SnCuTeO6 (No. 15) was studied in r2SCAN, where its shear modulus equals 46.0 GPa, its Young's modulus equals 119 GPa, its Poisson ratio equals 0.29, its density equals 6.34 g/cm³, its hydrostatic bulk modulus equals 82.1 GPa and its universal anisotropy index equals 1.9.
Cr3Al2B2 (Cmmm) was studied in r2SCAN, where its shear modulus equals 134 GPa, its Young's modulus equals 314 GPa, its Poisson ratio equals 0.17, its density equals 5.08 g/cm³, its hydrostatic bulk modulus equals 158 GPa and its universal anisotropy index equals 0.48.
calcium palladium phosphide (Ca3PdP2) (No. 62) was studied in r2SCAN, where its shear modulus equals 32.8 GPa, its Young's modulus equals 82.6 GPa, its Poisson ratio equals 0.26, its density equals 3.53 g/cm³, its hydrostatic bulk modulus equals 55.4 GPa and its universal anisotropy index equals 0.43.
Li2Sr3 intermetallic (No. 136) was studied in r2SCAN, where its shear modulus equals 7.5 GPa, its Young's modulus equals 18.8 GPa, its Poisson ratio equals 0.25, its density equals 2.16 g/cm³, its hydrostatic bulk modulus equals 12.7 GPa and its universal anisotropy index equals 0.38.
Within r2SCAN+rVV10, nickel palladium selenide (NiPd3Se8) (No. 12) is found to have a shear modulus of 27.5 GPa, a Young's modulus of 72.0 GPa, a Poisson ratio of 0.31, a density of 7.19 g/cm³, a hydrostatic bulk modulus of 53.7 GPa and a universal anisotropy index of 2.7.
Within r2SCAN+rVV10, C8H10CdCl2N4 (Pc) is found to have a shear modulus of 5.6 GPa, a Young's modulus of 14.9 GPa, a Poisson ratio of 0.33, a density of 2.05 g/cm³, a hydrostatic bulk modulus of 13.0 GPa and a universal anisotropy index of 3.4.
MgPdSn3 intermetallic (No. 12) was studied in r2SCAN, where its shear modulus equals 22.0 GPa, its Young's modulus equals 59.2 GPa, its Poisson ratio equals 0.35, its density equals 6.82 g/cm³, its hydrostatic bulk modulus equals 64.6 GPa and its universal anisotropy index equals 1.0.
hafnium vanadium phosphide (HfV6P4) (No. 187) was studied in r2SCAN, where its shear modulus equals 87.2 GPa, its Young's modulus equals 226 GPa, its Poisson ratio equals 0.30, its density equals 6.79 g/cm³, its hydrostatic bulk modulus equals 184 GPa and its universal anisotropy index equals 0.50.
MoRh6Sn intermetallic (No. 123) was studied in r2SCAN, where its shear modulus equals 130 GPa, its Young's modulus equals 333 GPa, its Poisson ratio equals 0.28, its density equals 11.9 g/cm³, its hydrostatic bulk modulus equals 251 GPa and its universal anisotropy index equals 0.24.
Within r2SCAN, ScNb3Mn8 intermetallic (No. 8) is found to have a shear modulus of 91.5 GPa, a Young's modulus of 207 GPa, a Poisson ratio of 0.13, a density of 6.99 g/cm³, a hydrostatic bulk modulus of 93.2 GPa and a universal anisotropy index of 0.05.
zirconium chromium germanide (ZrCrGe2) (No. 55) was studied in r2SCAN, where its shear modulus equals 87.2 GPa, its Young's modulus equals 207 GPa, its Poisson ratio equals 0.19, its density equals 7.22 g/cm³, its hydrostatic bulk modulus equals 109 GPa and its universal anisotropy index equals 0.09.
Zr5Rh4Pd (P4/mmm) was studied in r2SCAN, where its shear modulus equals 25.1 GPa, its Young's modulus equals 71.6 GPa, its Poisson ratio equals 0.43, its density equals 9.06 g/cm³, its hydrostatic bulk modulus equals 169 GPa and its universal anisotropy index equals 4.3.